Calculated properties

compound  symmetry  system  functional  remark  result
β-Ga₂O₃  -  nitrogen in an interstitial position (Nᵢ), charge -1, at a 3-fold site of O, Cs symmetry, local vibrational mode: the only one, mainly a stretch of O-N  RPBE at r2SCAN's lattice  its lab check passed, but had no case like this  ν_harm 1020 1/cm
hydroxylated tetragonal SrTiO3(001), SrO-ended, with 3.3 OH that bridge two Sr and 3.3 lattice OH per nm²  -  band of the skeletal bend at OH bonded to two Sr and Ti (mixed with the skeletal bend at OH bonded to two Sr; 3 modes per cell), 1.2 nm² cell  DFT-PBEsol  such values missed their lab check in r2SCAN+rVV10; the real surface's full reconstruction is left out; less sure, as it couples to atoms that were held  intensity-weighted band center in the harmonic approximation 488 1/cm
diamond cubic Si  Fd-3m  Au on Si's site next to C on Si's site, charge +1, Cs but nearly C3v symmetry, local vibrational mode: the 2nd highest of 2  HSE06 at r2SCAN's lattice  -  harmonic mode frequency ω (64-site supercell, Brillouin zone sampled at one point) 609 1/cm
gaseous HfBr3  -  name: hafnium tribromide  ωB97X-D3(BJ)  -  ω_harm (mode 1 of 6, numbered by increasing wavenumber) 40 1/cm; ω_harm (mode 2 of 6, numbered by increasing wavenumber) 55 1/cm; ω_harm (mode 3 of 6, numbered by increasing wavenumber) 55 1/cm; ω_harm (mode 4 of 6, numbered by increasing wavenumber) 233 1/cm; ω_harm (mode 5 of 6, numbered by increasing wavenumber) 284 1/cm; ω_harm (mode 6 of 6, numbered by increasing wavenumber) 284 1/cm
Ru(0001) with no preadsorbed species  -  band of the Ru-N stretch of NH bonded to C and Ru (one mode per cell) at the reacting site after the step aniline → NHPh* + H* (aniline dissociates at a bond to H), slab model with a cell area of 1.0 nm²  DFT-PBEsol  such values missed their lab check in r2SCAN+rVV10; the product may have lower forms  ν̃_harm 362 1/cm
α-cristobalite SiO₂(101) slab bearing 4.9 single silanols (≡Si-OH) per square nanometer of surface  -  band of the Si-O stretch of O bonded to two Si (mixed with the O-Si stretch of SiH3 bonded to O; one mode per cell) at the reacting site before the step O-SiH3* + H2O → O-SiH2(OH)* + H2 (earlier: SiH3(NiPr2) binds at O-H and loses NiPr2 as HNiPr2), slab model with a cell area of 1.6 nm²  DFT-PBEsol  such values missed their lab check in r2SCAN+rVV10  ν̃_harm 1142 1/cm
sinoite (Si₂N₂O)  -  boron-for-silicon substitution (BSi), charge -1, C1 symmetry, local vibrational mode: the 2nd highest of 3, mostly of atoms other than the defect's B, in a phonon gap  RPBE at r2SCAN's lattice  its lab check passed, but had no case like this  ν_harm 836 1/cm
4H-SiC  P6₃mc, No. 186  carbon–phosphorus complex (CSi–PSi), 4H polytype, charge +1, C1 symmetry, local vibrational mode: the 3rd highest of 7, mostly of atoms other than the defect's C and P, in a phonon gap  HSE06 at r2SCAN's lattice  its lab check passed, but had no case like this  ν_harm 716 1/cm
monoclinic HfO2  P21/c  C on O's site next to interstitial H, charge -1, at a 4-fold site of O, C1 symmetry, local vibrational mode: the 2nd highest of 2, a bend or wag of H across its bond to C  RPBE at r2SCAN's lattice  -  ν_harm 1068 1/cm
hydroxylated (0001) surface of α-Al₂O₃ at a bridging OH coverage of 15.3 nm⁻²  -  band of the O-H stretch of hydrogen-bonded OH bonded to two Al (one mode per cell) at the reacting site before the step O-MoF5* + H2O → O-MoF4(OH)* + HF (earlier: MoF6 binds at O-H and loses F as HF), slab model with a cell area of 1.4 nm²  r2SCAN+rVV10  such values missed their lab check in r2SCAN+rVV10  ν̃_harm 3824 1/cm; harmonic freq. (deuterated, H → D) 2786 1/cm
gaseous SO(OH)  -  name: hydroxooxosulfur  ωB97X-D3(BJ)  -  ω_harm (mode 1 of 6, numbered by increasing wavenumber) 100 1/cm; ω_harm (mode 2 of 6, numbered by increasing wavenumber) 410 1/cm; ω_harm (mode 3 of 6, numbered by increasing wavenumber) 828 1/cm; ω_harm (mode 4 of 6, numbered by increasing wavenumber) 1083 1/cm; ω_harm (mode 5 of 6, numbered by increasing wavenumber) 1231 1/cm; ω_harm (mode 6 of 6, numbered by increasing wavenumber) 3786 1/cm
β-Si₃N₄(0001) functionalized with NH₂ at 6.0/nm² and NH at 6.0/nm²  -  band of the Si-N stretch of NH2 bonded to Hf and Si (mixed with the motion of the slab's own bonds; 4 modes per cell) at the reacting site after the step N-H* + Hf(OMe)4 → N-Hf(OMe)3* + MeOH, slab model with a cell area of 1.5 nm²  DFT-PBEsol  such values missed their lab check in r2SCAN+rVV10; the product may have lower forms  intensity-weighted band center in the harmonic approximation 805 1/cm
AlN(0001) surface with 75% of the surface Al sites terminated by OH and 25% by H₂O  -  band of the wag of OH2 bonded to Al (the lower in wavenumber of 2 such; one mode per cell), slab model with a cell area of 1.0 nm²  r2SCAN+rVV10  the slab has an unscreened polarization field; noisy force constants  ν̃_harm 997 1/cm
gaseous PbBr2⁺  -  doublet, cation of: lead dibromide  ωB97X-D3(BJ)  -  ω_harm (mode 1 of 3, numbered by increasing wavenumber) 142 1/cm; ω_harm (mode 2 of 3, numbered by increasing wavenumber) 159 1/cm; ω_harm (mode 3 of 3, numbered by increasing wavenumber) 238 1/cm
MgO  Fm-3m  B on Mg's site next to a vacancy of O, charge +3, Cs symmetry, local vibrational mode: the 2nd highest of 4  PBEsol at r2SCAN's lattice  its lab check passed, but had no case like this  ν_harm 1131 1/cm
gaseous Fe(NO)⁺  -  triplet, cation of: nitrosyliron  ωB97X-D3(BJ)  -  ω_harm (mode 1 of 4, numbered by increasing wavenumber) 258 1/cm; ω_harm (mode 2 of 4, numbered by increasing wavenumber) 259 1/cm; ω_harm (mode 3 of 4, numbered by increasing wavenumber) 505 1/cm; ω_harm (mode 4 of 4, numbered by increasing wavenumber) 1923 1/cm
bixbyite In₂O₃  -  carbon–germanium complex (CO–GeIn), charge +3, C1 symmetry, local vibrational mode: the highest of 4, mainly a stretch of O-C  RPBE at r2SCAN's lattice  its lab check passed, but had no case like this  ν_harm 1370 1/cm
gaseous RuOCl2⁺  -  doublet, cation of: dichlorooxoruthenium  ωB97X-D3(BJ)  -  ω_harm (mode 1 of 6, numbered by increasing wavenumber) 100 1/cm; ω_harm (mode 2 of 6, numbered by increasing wavenumber) 123 1/cm; ω_harm (mode 3 of 6, numbered by increasing wavenumber) 221 1/cm; ω_harm (mode 4 of 6, numbered by increasing wavenumber) 476 1/cm; ω_harm (mode 5 of 6, numbered by increasing wavenumber) 519 1/cm; ω_harm (mode 6 of 6, numbered by increasing wavenumber) 1163 1/cm
gaseous InH2I⁻  -  doublet, anion of: dihydridoiodoindium  ωB97X-D3(BJ)  -  ω_harm (mode 1 of 6, numbered by increasing wavenumber) 155 1/cm; ω_harm (mode 2 of 6, numbered by increasing wavenumber) 401 1/cm; ω_harm (mode 3 of 6, numbered by increasing wavenumber) 490 1/cm; ω_harm (mode 4 of 6, numbered by increasing wavenumber) 605 1/cm; ω_harm (mode 5 of 6, numbered by increasing wavenumber) 1590 1/cm; ω_harm (mode 6 of 6, numbered by increasing wavenumber) 1597 1/cm
HfSiO4  I41/amd  Al on Si's site next to interstitial H, charge 0, C1 symmetry, local vibrational mode: the highest of 4, mainly a stretch of O-H  RPBE at r2SCAN's lattice  rough, as the stretch pulls hard on its neighbours  ν_harm 3254 1/cm
clean Si0.5Ge0.5(001)-2×1  -  band of the Si-H stretch of SiH bonded to two Ge and Si (one mode per cell) at the reacting site after the step SiH4(g) → SiH3* + H* (at the two atoms of one dimer (bare Si and bare Si)), slab model with a cell area of 2.5 nm²  DFT-PBEsol  the product may have lower forms  ν̃_harm 2084 1/cm
gaseous VBr2⁺  -  triplet, cation of: vanadium dibromide  ωB97X-D3(BJ)  -  ω_harm (mode 1 of 3, numbered by increasing wavenumber) 66 1/cm; ω_harm (mode 2 of 3, numbered by increasing wavenumber) 360 1/cm; ω_harm (mode 3 of 3, numbered by increasing wavenumber) 455 1/cm
wurtzite GaN  P63mc  Li on Ga's site next to Si on Ga's site, charge -1, Cs symmetry, local vibrational mode: the 3rd highest of 5 found about its light atoms  PBEsol at r2SCAN's lattice  further local modes may be missing; may lie within the host's longitudinal optical band  ν_harm 739 1/cm
gaseous SnBrI  -  name: bromoiodotin  ωB97X-D3(BJ)  -  ω_harm (mode 1 of 3, numbered by increasing wavenumber) 75 1/cm; ω_harm (mode 2 of 3, numbered by increasing wavenumber) 218 1/cm; ω_harm (mode 3 of 3, numbered by increasing wavenumber) 258 1/cm